First-principles data

RPA+rSE@PBEsol//r2SCAN+rVV10 gives pyridine adsorbed on amorphous SiO2 with 4.1 Si-CH3 per nm² (coverage 0.69 × 10¹⁴ cm⁻², molecular state) (remark: not checked against measurements; one small patch, and a learned potential made the glass) an adsorption energy (negative if bound) of -0.55 eV.
HSE06-D3//r2SCAN+rVV10 predicts that AsH₃ on the fully Si–H terminated Si(111) surface (coverage 0.87 × 10¹⁴ cm⁻², molecular state) (remark: not checked against measurements) has an adsorption energy (negative if bound) of -0.22 eV.
rev-vdW-DF2//r2SCAN+rVV10 predicts that SF6 adsorbed on amorphous Al2O3 with 7.2 OH per nm² (coverage 0.90 per nm², intact) (remark: not checked against measurements; one small patch, and a learned potential made the glass; the surface is metastable, as it has a lower form; a bond of the surface opens) has an adsorption energy (negative if bound) of -0.28 eV.
RPBE//rev-vdW-DF2 predicts that H-precovered Mo(110) (5.3 H per nm²) with adsorbed MoCl₄ (A = 1.12 nm²) (remark: the same calculation in rev-vdW-DF2 missed its lab check on clean surfaces; it may split as it lands) has an adsorption energy (negative if bound) of -3.55 eV.
RPBE-D3//r2SCAN+rVV10 predicts that ZnEt2 adsorbed on hydroxylated monoclinic HfO2(-111), with 2.3 terminal OH, 2.3 bridging OH and 2.3 H2O per nm² (coverage 0.76 × 10¹⁴ cm⁻², molecular state) (remark: not checked against measurements) has an adsorption energy (negative if bound) of -0.65 eV.
rev-vdW-DF2 gives (3-aminopropyl)triethoxysilane adsorbed on Ru(0001), with a quarter layer of O in hcp hollows (2×2) (coverage 0.57 × 10¹⁴ cm⁻², molecular state) (remark: not checked against measurements) an adsorption energy (negative if bound) of -2.41 eV.